DFT results

- tetragonal Ba2RhAgN [P4/mmm], Au atom occupying an Ag lattice site (AuAg), on 1 of 6 sublattice sites: DFT-LDA density of states within about 0.4 eV of the Fermi level 0.409 states/eV per atom
- rhombohedral Mg4Au2In [R-3m], neutral Mg-site vacancy (VMg) (10-fold site), 28-atom simulation cell: MS1 density of states within about 0.4 eV of the Fermi level 0.323 states/eV per atom
- tetragonal DyTi2Ga4 [I4/mmm], neutral Ti-site vacancy (VTi), 28-atom simulation cell: MGGAC density of states within about 0.4 eV of the Fermi level 0.835 states/eV per atom, spin polarisation near the Fermi level -31.07 %, largest spin moment on one atom 4.823 μB
- tetragonal Ca2CoNi3P4 [P-4m2], neutral Co-site vacancy (VCo), 40-atom simulation cell: GGA-PBEsol density of states within about 0.4 eV of the Fermi level 0.528 states/eV per atom, spin polarisation near the Fermi level -5.80 %, net spin moment of the cell 2.321 μB, largest spin moment on one atom 0.754 μB
- tetragonal Mg5RhAg [P4/mmm], Au atom occupying an Ag lattice site (AuAg), on 1 of 4 sublattice sites: LAK density of states within about 0.4 eV of the Fermi level 0.374 states/eV per atom
- A15 Mo3Ge, Bi atom occupying a Mo lattice site (BiMo), on 1 of 24 sublattice sites: r²SCAN density of states within about 0.4 eV of the Fermi level 0.519 states/eV per atom
- tetragonal Pd2AgTe4 [I41/amd], Se atom occupying a Te lattice site (SeTe), on 1 of 16 sublattice sites: HISS density of states within about 0.4 eV of the Fermi level 0.430 states/eV per atom
- PtTe2 [P-3m1], Ru substituting for Pt, 1 in 9: r²SCAN density of states within about 0.4 eV of the Fermi level 0.307 states/eV per atom
- trigonal VSiGe [P3112]: v2-sregTM density of states within about 0.4 eV of the Fermi level 0.481 states/eV per atom
- trigonal TlMnVBr6 [P312]: GGA-PBEsol density of states within about 0.4 eV of the Fermi level 0.479 states/eV per atom, spin polarisation near the Fermi level 100 %, largest spin moment on one atom 4.363 μB
- monoclinic Mg2LaPt2 [P2/m], Ca atom occupying a Mg lattice site (CaMg), on 1 of 12 sublattice sites: GGA-PBEsol density of states within about 0.4 eV of the Fermi level 0.560 states/eV per atom
- Nb2Ru3Al [P4/mmm]: r2SCAN+D3(BJ)-ATM+SOC density of states within about 0.4 eV of the Fermi level 0.763 states/eV per atom
- Mg2InBi [Pmmn], Cd substituting for In, 1 in 8: r2SCAN+SOC density of states within about 0.4 eV of the Fermi level 0.429 states/eV per atom
- Sr2Pd3InGe4 [C222], Sb substituting for Ge (site 2 of 3), 1 in 12: MS0 density of states within about 0.4 eV of the Fermi level 0.408 states/eV per atom
- trigonal TiTa2V3C3 [P3m1]: HSEsol density of states within about 0.4 eV of the Fermi level 0.367 states/eV per atom
- trigonal CaLaAl2Si2 [P-3m1], Hf atom occupying a Ca lattice site (HfCa), on 1 of 4 sublattice sites: HSE density of states within about 0.4 eV of the Fermi level 0.275 states/eV per atom
- hexagonal YNi2Zn3 [P6/mmm], neutral Y-site vacancy (VY), 36-atom simulation cell: GGA-PBEsol density of states within about 0.4 eV of the Fermi level 0.581 states/eV per atom
- monoclinic Ba2Pt8As [Cm]: GGA-PBEsol density of states within about 0.4 eV of the Fermi level 0.520 states/eV per atom
- orthorhombic Ti4AgAu5 [Cmmm]: N12 density of states within about 0.4 eV of the Fermi level 1.094 states/eV per atom
- monoclinic AuCu7Sn8 [P2/m], In atom occupying a Sn lattice site (InSn) (site 3 of 3), on 1 of 16 sublattice sites: HSE density of states within about 0.4 eV of the Fermi level 0.279 states/eV per atom
- Y3HfNi8 [R3m]: HSE03 density of states within about 0.4 eV of the Fermi level 0.488 states/eV per atom
- tetragonal ditantalum silicide [I4/mcm]: BEEF-vdW density of states within about 0.4 eV of the Fermi level 0.588 states/eV per atom
- cubic Ca6Ag16N [Im-3m], Cd atom occupying a Ca lattice site (CdCa), on 1 of 12 sublattice sites: HSE density of states within about 0.4 eV of the Fermi level 0.304 states/eV per atom
- hexagonal Ti3InN2 [P63/mmc], neutral N-site vacancy (VN), 48-atom simulation cell: HSE density of states within about 0.4 eV of the Fermi level 0.397 states/eV per atom
- tetragonal Rh2NiAl3 [P4/mmm]: HSE12s density of states within about 0.4 eV of the Fermi level 0.273 states/eV per atom
- La2Rh4ZnGe3 [P-4m2], neutral Rh-on-Ge antisite (4-fold site), 30-atom cell: GGA-PBEsol density of states within about 0.4 eV of the Fermi level 0.573 states/eV per atom
- tetragonal NbPt6In [P4/mmm], W atom occupying a Nb lattice site (WNb), on 1 of 4 sublattice sites: GGA-PBEsol density of states within about 0.4 eV of the Fermi level 0.509 states/eV per atom
- Y6SiTe3S2 [C2/m]: r2SCAN+SOC density of states within about 0.4 eV of the Fermi level 0.366 states/eV per atom
- inverse spinel nickel cobaltite [Imma]: optPBE-vdW (remark: doubtful) density of states within about 0.4 eV of the Fermi level 0.495 states/eV per atom, spin polarisation near the Fermi level -62.76 %, largest spin moment on one atom 2.363 μB
- rhombohedral CoNiAl6 [R3m], neutral antisite Al on the Ni sublattice (AlNi), 32-atom simulation cell: r²SCAN density of states within about 0.4 eV of the Fermi level 0.449 states/eV per atom, spin polarisation near the Fermi level -16.21 %, net spin moment of the cell 6.004 μB, largest spin moment on one atom 1.757 μB
- V3B4 [C2/m]: BEEF-vdW density of states within about 0.4 eV of the Fermi level 0.406 states/eV per atom
- NbW6Mo [Cmmm]: GGA-PBEsol density of states within about 0.4 eV of the Fermi level 0.431 states/eV per atom